First-principles data

A surface O atom (bonded to H and Ga, and to Si of the adsorbate; 0.5 Å below the adsorbate-free surface's top heavy atom) beside intact adsorbed SiCl4 on amorphous InGaZnO4 surface at a coverage of 6.9 OH per nm² (adsorbed at a surface density of 0.86 × 10¹⁴ per cm²) was studied in r2SCAN on r2SCAN+rVV10 geometries (remark: one small patch, and a learned potential made the glass; the surface is metastable, as it has a lower form; at best metastable, as a reacted form is lower), where its Q_Bader of O (ground state) equals -1.41 e and its Bader charge on O in the core-hole state, including the charge of the hole equals -0.88 e.